Computed values

Formula; Symmetry; Functional; Formation energy [eV/atom]
AuBa2IrN; P4/mmm, tetragonal; PBEsol; -0.66